Q: What does LAK on r2SCAN geometries give for a Zn atom (bonded to 4 O; 3.60 Å from the defect) at an O vacancy holding one H (charge +1; as H on metal; the missing O was bonded to 1 In and 3 Zn; nearest metals Zn at 2.0 Å, Zn at 2.2 Å, In at 2.6 Å, Zn at 2.7 Å and Zn at 3.2 Å) in amorphous InZnO_x (In/Zn = 1/5) (remark: such values missed their lab check; a learned potential made the glass)?
A: The quadrupole coupling C_Q of ⁶⁷Zn is 18.0 MHz.

Q: What does HSE06 on r2SCAN geometries give for a Zn atom (bonded to 4 O; 3.17 Å from the defect) at an O vacancy (charge +2; the missing O was bonded to 2 In and 2 Zn; nearest metals In at 2.2 Å, Zn at 2.5 Å, Zn at 2.5 Å, Zn at 2.9 Å and Zn at 3.2 Å) in a-InGaZnO (In:Ga:Zn = 5:1:6) (remark: such values missed their lab check; a learned potential made the glass; includes a lasting rearrangement of the glass)?
A: The quadrupole coupling C_Q of ⁶⁷Zn is 23.1 MHz.

Q: What does HSE06 on r2SCAN geometries give for a Zn atom (bonded to 4 O; 2.74 Å from the defect) at an O vacancy holding one H (charge +1; as H on metal; the missing O was bonded to 1 In and 3 Zn; nearest metals Zn at 1.7 Å, In at 1.9 Å, Zn at 2.2 Å, Zn at 2.7 Å and In at 3.3 Å) in amorphous In-Zn oxide (In:Zn = 1:2) (remark: such values missed their lab check; a learned potential made the glass)?
A: The quadrupole coupling C_Q of ⁶⁷Zn is 26.0 MHz.

Task: estimate the LAK on r2SCAN geometries result for a Zn atom (bonded to 4 O; 2.78 Å from the defect) at an O vacancy holding one H (charge +1; as H on metal; the missing O was bonded to 3 Ga; nearest metals Ga at 1.8 Å, Ga at 1.8 Å, Ga at 2.0 Å, Zn at 2.9 Å and Ga at 3.0 Å) in amorphous GaZnO_x (Ga/Zn = 5/1) (remark: such values missed their lab check; a learned potential made the glass; the sign means little, as η is near 1).
Answer: quadrupole coupling C_Q of ⁶⁷Zn -12.1 MHz

Q: What does HSE06 on r2SCAN geometries give for a Zn atom (bonded to 3 O and 1 H; to 4 O without the defect; 1.73 Å from the defect) at an O vacancy holding one H (charge -1; as H on metal; the missing O was bonded to 2 Ga and 1 Zn; nearest metals Ga at 1.2 Å, Ga at 1.7 Å, Zn at 2.7 Å, Ga at 3.5 Å and Zn at 3.6 Å) in amorphous GaZnO_x (Ga/Zn = 1/1) (remark: such values missed their lab check; a learned potential made the glass; metals trap two of the electrons)?
A: The quadrupole coupling C_Q of ⁶⁷Zn is 20.3 MHz.

Task: estimate the LAK on r2SCAN geometries result for a Zn atom (bonded to 4 O; 3.27 Å from the defect) at an O vacancy (charge 0; the missing O was bonded to 3 In; nearest metals In at 1.4 Å, In at 2.1 Å, In at 2.2 Å, Ga at 3.1 Å and Zn at 3.3 Å) in a-InGaZnO (In:Ga:Zn = 2:3:1) (remark: such values missed their lab check; a learned potential made the glass).
Answer: quadrupole coupling C_Q of ⁶⁷Zn 26.6 MHz

Q: What does HSE06 on r2SCAN geometries give for a Zn atom (bonded to 4 O; 3.49 Å from the defect) at an O vacancy holding two H (charge +2; as one H on metal and a hydroxyl; the missing O was bonded to 2 In and 2 Zn; nearest metals Zn at 1.9 Å, In at 2.2 Å, In at 2.5 Å, Zn at 2.6 Å and Ga at 3.3 Å) in a-InGaZnO (In:Ga:Zn = 1:1:2) (remark: such values missed their lab check; a learned potential made the glass)?
A: The quadrupole coupling C_Q of ⁶⁷Zn is -20.5 MHz.

Task: estimate the HSE06 on r2SCAN geometries result for a Zn atom (bonded to 5 O; to 4 O without the defect; 3.96 Å from the defect) at an O vacancy holding two H (charge +2; as one H on metal and a hydroxyl; the missing O was bonded to 1 In and 3 Zn; nearest metals In at 1.9 Å, Zn at 2.2 Å, Zn at 2.2 Å, Zn at 2.3 Å and In at 3.3 Å) in amorphous InZnO_x (In/Zn = 1/3) (remark: such values missed their lab check; a learned potential made the glass).
Answer: quadrupole coupling C_Q of ⁶⁷Zn -20.7 MHz

Q: What does HSE06 on r2SCAN geometries give for a Zn atom (bonded to 4 O; 2.65 Å from the defect) at interstitial H (charge -1; as a hydroxyl; nearest metals Zn at 2.2 Å, Zn at 2.4 Å, Zn at 2.5 Å, Zn at 2.6 Å and Zn at 2.7 Å) in amorphous GaZnO_x (Ga/Zn = 1/2) (remark: such values missed their lab check; a learned potential made the glass; metals trap two of the electrons, and in HSE06 such forms are almost never as stable as charge +1; includes a lasting rearrangement of the glass)?
A: The quadrupole coupling C_Q of ⁶⁷Zn is 18.4 MHz.

Task: estimate the LAK on r2SCAN geometries result for a Zn atom (bonded to 4 O; 2.59 Å from the defect) at interstitial H (charge -1; as a hydroxyl; nearest metals Zn at 2.4 Å, Zn at 2.5 Å, Zn at 2.6 Å, Zn at 2.6 Å and Zn at 2.8 Å) in amorphous GaZnO_x (Ga/Zn = 1/5) (remark: such values missed their lab check; a learned potential made the glass; it may ionize in a larger cell; metals trap two of the electrons, and in HSE06 such forms are almost never as stable as charge +1; includes a lasting rearrangement of the glass).
Answer: quadrupole coupling C_Q of ⁶⁷Zn 26.6 MHz

Q: What does LAK on r2SCAN geometries give for a Zn atom (bonded to 4 O; 3.61 Å from the defect) at an O vacancy holding one H (charge +1; as H on metal; the missing O was bonded to 2 In and 2 Zn; nearest metals Zn at 2.0 Å, In at 2.3 Å, In at 2.3 Å, Zn at 3.0 Å and Zn at 3.1 Å) in a-InGaZnO (In:Ga:Zn = 2:1:3) (remark: such values missed their lab check; a learned potential made the glass)?
A: The quadrupole coupling C_Q of ⁶⁷Zn is 14.0 MHz.

Task: estimate the HSE06 on r2SCAN geometries result for a Zn atom (bonded to 3 O and 1 H; to 4 O without the defect; 1.71 Å from the defect) at an O vacancy with one H 2.3 Å away (charge -1; as H on metal; the missing O was bonded to 2 In and 1 Zn; the metals nearest to the vacant site are In at 1.6 Å, In at 1.8 Å, Zn at 2.3 Å, Zn at 2.8 Å and Zn at 3.3 Å) in a-InGaZnO (In:Ga:Zn = 2:1:2) (remark: such values missed their lab check; a learned potential made the glass; metals trap two of the electrons, and in HSE06 such forms are almost never as stable as charge +1).
Answer: quadrupole coupling C_Q of ⁶⁷Zn 34.1 MHz

Task: estimate the HSE06 on r2SCAN geometries result for a Zn atom (bonded to 5 O at 2.02 to 2.37 Å) in amorphous InZnO_x (In/Zn = 2/1) (pristine, quenched model 7) (remark: such values missed their lab check; a learned potential made the glass).
Answer: quadrupole coupling C_Q of ⁶⁷Zn 14.2 MHz

Q: What does HSE06 on r2SCAN geometries give for a Zn atom (bonded to 5 O; 3.74 Å from the defect) at an O vacancy (charge 0; the missing O was bonded to 1 Ga and 2 Zn; nearest metals Zn at 1.3 Å, Ga at 1.6 Å, Ga at 2.8 Å, Zn at 2.9 Å and Zn at 3.4 Å) in a-InGaZnO (In:Ga:Zn = 1:3:6) (remark: such values missed their lab check; a learned potential made the glass)?
A: The quadrupole coupling C_Q of ⁶⁷Zn is 22.0 MHz.

Task: estimate the LAK on r2SCAN geometries result for a Zn atom (bonded to 3 O; to 4 O without the defect; 2.42 Å from the defect) at interstitial H (charge -1; as a hydroxyl; nearest metals Ga at 2.3 Å, Zn at 2.4 Å, Ga at 2.5 Å, Ga at 2.5 Å and Zn at 2.7 Å) in amorphous GaZnO_x (Ga/Zn = 2/1) (remark: such values missed their lab check; a learned potential made the glass; metals trap two of the electrons; includes a lasting rearrangement of the glass).
Answer: quadrupole coupling C_Q of ⁶⁷Zn -21.6 MHz

Task: estimate the LAK on r2SCAN geometries result for a Zn atom (bonded to 5 O; 3.74 Å from the defect) at interstitial H (charge -1; as a hydroxyl; nearest metals Ga at 2.5 Å, Zn at 2.5 Å, Zn at 2.6 Å, Ga at 2.7 Å and In at 2.9 Å) in a-InGaZnO (In:Ga:Zn = 1:3:2) (remark: such values missed their lab check; a learned potential made the glass; metals trap two of the electrons, and in HSE06 such forms are almost never as stable as charge +1; includes a lasting rearrangement of the glass).
Answer: quadrupole coupling C_Q of ⁶⁷Zn -23.8 MHz